Rb2AgO(NO3) (space group Pmm2, no. 25) was studied in HSE06, where its theoretical energy gap equals 1.61 eV.

Within r²SCAN+U, MnFeO(PO4) (space group C2/c, no. 15) is found to have a theoretical energy gap of 0.34 eV.

Within r²SCAN+rVV10, AlSnTaO6 (space group P321) is found to have a theoretical energy gap of 3.61 eV.

La2Pd3Pb5 (space group Cmc2_1, no. 36) was studied in r²SCAN, where its theoretical energy gap equals 0.00 eV.

Te2Se4 (space group C2/m, no. 12) was studied in r²SCAN+rVV10, where its theoretical energy gap equals 0.57 eV.

Mn13O16(PO4)2 (space group I4_122, no. 98) was studied in HSE06, where its theoretical energy gap equals 1.66 eV.

Within HSE06, ZrO2 (space group P4/n, no. 85) is found to have a theoretical energy gap of 5.02 eV. Experimentally, ZrO2 (phase not stated) has a band gap of 5.8 eV.

Within HSE06, CeYH4 (space group P4/mmm, no. 123) is found to have a theoretical energy gap of 0.00 eV.

Within r²SCAN+rVV10, MgGe2Se5 (space group P2_1, no. 4) is found to have a theoretical energy gap of 1.31 eV.

Within HSE06, BaMn2N2 (space group Immm, no. 71) is found to have a theoretical energy gap of 0.00 eV.

LaMnRhO4 (space group P-1) was studied in r²SCAN+U, where its theoretical energy gap equals 0.00 eV.

Within r²SCAN, AcMnN2 (space group P1, no. 1) is found to have a theoretical energy gap of 0.52 eV.

CsTiO2 (space group I-42d, no. 122) was studied in r²SCAN+U, where its theoretical energy gap equals 1.15 eV.

ScZnPS (space group P3m1, no. 156) was studied in HSE06, where its theoretical energy gap equals 1.35 eV.

SrRhAl (space group Pnma) was studied in r²SCAN, where its theoretical energy gap equals 0.00 eV.

Within HSE06, BaSb2O6 (space group P-31m, no. 162) is found to have a theoretical energy gap of 4.88 eV.

Within r²SCAN, Rh3F4 (space group P-3, no. 147) is found to have a theoretical energy gap of 0.00 eV.

LaMnAsTe (space group Pmmn, no. 59) was studied in HSE06, where its theoretical energy gap equals 0.69 eV.

Zn4P2S (space group P4_2/nmc, no. 137) was studied in r²SCAN+rVV10, where its theoretical energy gap equals 1.24 eV.

Rb2NaScBr6 (space group Fm-3m, no. 225) was studied in r²SCAN+rVV10, where its theoretical energy gap equals 3.54 eV.

Within HSEsol, Li4SnTe4 (space group Aea2) is found to have a theoretical energy gap of 1.89 eV.

Y4Zr4O5N4I6 (space group I-4m2) was studied in HSE06, where its theoretical energy gap equals 2.08 eV.

SrCaFeNbO6 (space group C2/c, no. 15) was studied in HSE06, where its theoretical energy gap equals 2.37 eV.

Within r²SCAN, Fe3CoNi4B4 (space group Aem2, no. 39) is found to have a theoretical energy gap of 0.00 eV.